Calculated properties

the reaction TiCp2* → Ti(cyclo[CCHCHCHCH])(Cp)* + H* on Si-terminated C54-TiSi2(111) by rev-vdW-DF2 → transition-state C–H bond length for the bond being broken 1.44 Å, magnitude of the imaginary frequency at the transition state in the rigid-slab approximation 926 1/cm, Q_ads^TS (Bader, net) -0.18 e, zero-point energy correction to the forward activation energy -0.17 eV
atomic Cl adsorbed on Si-terminated tetragonal MoSi2(112) by r2SCAN+rVV10//rev-vdW-DF2 (remark: the same calculation in rev-vdW-DF2 missed its lab check on binding energies) → Gibbs adsorption energy within the harmonic approximation at 200 °C and 10 Pa -2.90 eV, Gibbs adsorption energy within the harmonic approximation at 300 °C and 10 Pa -2.70 eV, Gibbs adsorption energy within the harmonic approximation at 400 °C and 10 Pa -2.50 eV
SiHBr(a) → SiBr(a) + H(a) on the W(110) facet by rev-vdW-DF2 → transition-state Si–H bond length for the bond being broken 1.94 Å, magnitude of the imaginary frequency at the transition state in the rigid-slab approximation 428 1/cm, Q_ads^TS (Bader, net) -0.50 e, zero-point energy correction to the forward activation energy -0.05 eV
gas-phase dissociative electron attachment e⁻ + SnMe3(CH2Ph) → SnMe3 + CH2Ph⁻ by B2GP-PLYP-D3(BJ)//ωB97X-D3(BJ) (remark: not checked against measurements) → minimum energy thermochemically required for the reaction at 0 K 1.72 eV
otherwise clean (2×1)-Si(001) with a lone Ge atom right below the active site, reaction SiH2Cl* → SiHCl* + H* (decomposition of an adsorbed fragment; the group's H moves to a surface Si atom that is three or more bonds from its site, and its Si atom bonds to a surface Si atom that is two bonds from its site) at the two atoms of one dimer (Si-SiH2Cl and Si-Cl), 2.36 nm² cell by r2SCAN+rVV10 (remark: a bare dimer is flat rather than buckled in some state; its electronic state is in doubt) → zero-point energy difference between transition state and initial state -0.10 eV
HBr adsorbed on Mo(110) by detailed balance with unit sticking on r2SCAN+rVV10//rev-vdW-DF2 (remark: the same calculation in rev-vdW-DF2 missed its lab check on binding energies) → log10 of the desorption rate constant in s⁻¹ at 200 °C 9.0, log10 of the desorption rate constant in s⁻¹ at 300 °C 9.9, log10 of the desorption rate constant in s⁻¹ at 400 °C 10.6
single Bi atom inserted into an organosilicate glass network (SiCOH) with a 2:3 ratio of methyl groups to Si atoms, charge -1, Fermi level at mid-gap, mean over cells' lowest sites by PBEsol on r2SCAN geometries (remark: not checked against measurements; the glass is a bond-switching model) → heat of solution relative to bulk Bi 4.05 eV, solution energy (atomic Bi reference) 1.14 eV
NbRhP in Pnma, r2SCAN structure, axes b < a < c by HSE06 hybrid DFT → mean Fermi velocity vF 3.89 ×10⁵ m/s
SiH4/NiSi(111) (Ni/Si termination, acac precoverage 1.9 × 10¹⁴ cm⁻²), 1.54 nm² cell, acac: acetylacetonate by optB88-vdW//rev-vdW-DF2 (remark: the same calculation in rev-vdW-DF2 missed its lab check on clean surfaces) → ΔE_ads (negative for stable adsorption) -0.39 eV
baddeleyite-type hafnia, Ca incorporated on the Hf sublattice, charge -2 by r2SCAN meta-GGA → minimum principal value of the onsite force-constant tensor Φii of the calcium atom 12.7 eV/Å², intermediate principal value of the onsite force-constant tensor Φii of the calcium atom 15.1 eV/Å², on-site spring constant k_max of calcium in the direction of greatest stiffness 16.3 eV/Å²
rutile (titania), Ag interstitial by HSE06 hybrid DFT (remark: a lower state may be missing; a charge may not be stable; the guest may have taken a host atom's site; this method missed its lab check on levels) → emission bandwidth at room temperature for electron capture by a center of charge +2 0.63 eV
one Pt atom on defect-free freestanding single-layer 1T-PtS2, where it lands, in a periodic sheet of 48 atoms by HSE06+rVV10 on r2SCAN+rVV10 geometries → top filled electronic level, measured from the vacuum level on the side where the atom sits -6.39 eV, lowest unoccupied level relative to vacuum on the atom side -4.66 eV
reaction Co(CH2CHCH2)(CO)3(g) + Al(CH3)3(g) → CoAl(s) + 3 C2H2(g) + 3 CO(g) + 4 H2(g) by ωB97M(2) with measured sublimation enthalpies and rev-vdW-DF2's formation energy of the solid (remark: the same calculation in ωB97M-V missed its lab check) → ΔH_rxn(298 K) 9.97 eV
gas-phase reaction MoCp(allyl)(CO)2 + NH3 → MoCp(NH2)(CO)2 + propene by ωB97M-V//PBE0-D3(BJ) (remark: not checked against measurements) → reaction enthalpy at 298 K 66.0 kJ/mol, free energy change ΔG for the reaction at 298 K, 1 bar 53 kJ/mol, free energy change ΔG for the reaction at 500 K, 1 bar 44 kJ/mol, free energy change ΔG for the reaction at 700 K, 1 bar 35 kJ/mol
As-substituted IrAl(110) (one Al replaced in the terminating Al/Ir plane) by r2SCAN+rVV10 on rescaled rev-vdW-DF2 geometries (remark: the same calculation in rev-vdW-DF2 missed its lab check on pure metals) → substitution energy E_sub with AsH3 gas minus 3/2 H2 as the As reservoir and solid Al as the Al reservoir 0.22 eV, ΔE_seg (this site minus the equivalent site at 4.4 Å depth) -2.95 eV
TaSi2 in P6222, Mo migration by the vacancy mechanism, on Ta's site, paired with a vacancy of Ta, rich limits set by the pure elements or spontaneous vacancies, ignoring other compounds by optB86b-vdW on r2SCAN geometries (remark: the same calculation in r2SCAN missed its lab check; an upper bound; a lower path may be missing; diffusion in real samples may be far faster) → activation energy of diffusion with equilibrium vacancies, Ta-rich 8.46 eV, activation energy of diffusion with equilibrium vacancies, Si-rich 7.10 eV
bixbyite indium(III) oxide, vacancy on the In sublattice, charge +1, spin 1, on the In site with 6 O at a mean 2.19 Å, about C1 symmetry, nucleus: O with 1 O at 1.31 Å and 1 In at 2.47 Å, 3.66 Å from the atom with the most spin, mean of 2 alike by DD-PBE0 on HSE06 geometries (remark: a lower, rearranged state exists; the state is in doubt) → isotropic hyperfine interaction with the oxygen-17 nucleus -23.0 MHz, A_dip(¹⁷O) (A∥ = A_iso + 2A_dip) -41.9 MHz, local spin population from Voronoi analysis 0.478 electrons
AlN(0001) (top-layer Al sites: 75% Al-NH2, 25% Al-NH3), etch step *Al + *NH2 + HF(g) + NH3(g) → *Al-F + NH3(g) + NH3(g) (HF turning NH2 into NH3, with NH3 as the proton's relay), 1.00 nm² cell by transition-state theory on rev-vdW-DF2//r2SCAN+rVV10 (remark: not checked against measurements; the polar slab has an unscreened field) → log₁₀ of the surface reaction rate constant k (s⁻¹) from the adsorbed state at 25 °C -14.8, log₁₀ of the surface reaction rate constant k (s⁻¹) from the adsorbed state at 250 °C -3.4, log₁₀ of the surface reaction rate constant k (s⁻¹) from the adsorbed state at 600 °C 2.6
amorphous In-Ga-Zn oxide (In:Ga:Zn = 2:3:1), 102 O atoms, defect-free, quenched sample 2 by r2SCAN meta-GGA (remark: not checked against measurements; a learned potential made the glass) → SD over atoms of the O 1s chemical shift (initial state) 0.38 eV, most negative deviation of the initial-state oxygen 1s binding energy from its mean -1.10 eV, ΔBE_max(O 1s) (initial-state approximation, referenced to the site average) 1.00 eV
β-Si3N4(0001) with 6.0 × 10¹⁴ cm⁻² OH and 6.0 × 10¹⁴ cm⁻² NH, methoxo(methyl)bis(methylcyclopentadienyl)hafnium adsorbed, 1.50 nm² cell, gas at 10 Pa by transition-state theory on optB88-vdW//r2SCAN+rVV10 (remark: not checked against measurements; the slab has a lower form) → log10 θ_mol,eq (fractional, non-reactive) at 250 °C -4.3
tellurium-doped tetragonal-phase Hf0.5Zr0.5O2 (P42/nmc), doping level 3.12% of cation sites, stress-free, one quasi-random Zr16Hf15TeO64 cell by DFT (PBEsol) (remark: the same calculation in r2SCAN+rVV10 missed its lab check) → energy relative to the polar orthorhombic Pca2_1 phase 56.5 meV per formula unit
Rh(CH3)(CO)2/Rh(211) by rev-vdW-DF2 → nearest-neighbour distance from adsorbate Rh to surface Rh 2.66 Å, nearest-neighbour C_ads–Rh_surf distance 2.00 Å, longest Rh-C bond length in the adsorbate 2.37 Å, longest C-H bond length in the adsorbate 1.15 Å, intramolecular Rh–H bond length of the adsorbed species 1.93 Å, intramolecular C–O bond length of the adsorbed species 1.18 Å
titanium mononitride, vacancy on the Ti sublattice complexed with Pt incorporated on the Ti sublattice, in the lowest form on its migration path by r2SCAN meta-GGA (remark: not checked against measurements) → relaxation volume 5.5 Å^3
free-standing 2H-WSe2 monolayer containing Mo_W beside V_Se by rev-vdW-DF2 (remark: such values missed their lab check) → acceptor level (0/1−) above Ev 1.36 eV, acceptor level (0/1−) below Ec 0.24 eV, ε(0/-1) vs. vacuum -3.96 eV
wurtzite ZnO with 4.17% of the anions replaced by S, stress-free, Zn48O46S2 cell, single domain by HSE06 hybrid DFT (remark: the same calculation in r2SCAN+rVV10 missed its lab check) → d33 piezoelectric coefficient 9.6 pm/V, d31 piezoelectric coefficient -4.7 pm/V, d15 piezoelectric coefficient -10.0 pm/V, effective piezoelectric coefficient d33,f of a clamped film along c 5.27 pm/V
defect complex of an oxygen vacancy and an added fluorine atom near the a-Al2O3/a-InGaZnO4 heterointerface, 0.6 Å into the amorphous Al2O3 from interface 1 by HSE06 hybrid DFT (remark: one site in one model) → net spin polarization N↑ − N↓ in charge state +1 0.00 μ_B, closest-neighbor bond length of the F atom, to Al, charge state +1 1.89 Å, IAO-based partial atomic charge on F at total charge +1 -0.50 e
[Co(HO2)(H2O)5]2+ = [Co(O2)(H2O)5]+ + H+ (aqueous), ligand, in any protonation state: peroxide by ωB97M-V/C-PCM//B3LYP-D4 with no outer waters and a literature proton hydration energy (remark: the same calculation in ωB97M-V/SMD missed its lab check; a ligand is largely a radical, so the oxidation state is only formal) → −log₁₀ Ka (T = 25 °C) -7.9
amorphous In-Ga-Zn oxide (In:Ga:Zn = 1:4:1), O atom (bonded to 1 In and 2 Ga; 3.58 Å from the defect) at interstitial H (charge +1; as a hydroxyl; nearest metals Ga at 2.4 Å, Ga at 2.5 Å, Ga at 2.6 Å, Ga at 2.6 Å and In at 2.7 Å) by r2SCAN meta-GGA (remark: such values missed their lab check; a learned potential made the glass) → ¹⁷O quadrupole coupling constant (C_Q) 3.56 MHz, ηQ 0.50
gaseous MgCl(OMe), name: chloro(methoxo)magnesium by ωB97M-V//ωB97X-D3(BJ) (remark: not checked against measurements) → ionization energy without geometry relaxation 9.96 eV, adiabatic ionization potential 9.46 eV, electron affinity at the fixed neutral geometry 0.12 eV, adiabatic electron affinity (AEA) 0.58 eV, first VDE of the corresponding monoanion 1.44 eV
one N atom replacing one O atom in amorphous In-Ga-Zn oxide (In:Ga:Zn atomic ratio 1:3:2), at an O site originally bonded to Ga at 1.82 Å, Ga at 1.83 Å, Zn at 1.99 Å by HSE06 (relaxed in HSE06) (remark: a learned potential made the glass; not checked against measurements, and a related check on crystals missed; one site in one model) → donor level (1+/0) below Ec 1.28 eV, acceptor level (0/1−) below Ec 1.26 eV, transition level (1+/1−) above Ev 1.69 eV, donor level (1+/0) above Ev 1.68 eV, acceptor level (0/1−) above Ev 1.70 eV
dissociative electron attachment to gas-phase Hf(OH)4 producing Hf(OH)3⁻ and OH by CCSD(T)//ωB97X-D3(BJ) (remark: not checked against measurements) → minimum energy thermochemically required for the reaction at 0 K 5.11 eV
niobium metal in Im-3m, substitutional Co by r2SCAN + defect scattering theory (remark: it's magnetic in only some functionals) → residual resistivity increase per at.% of defects, dilute limit 2.88 μΩ cm per at.%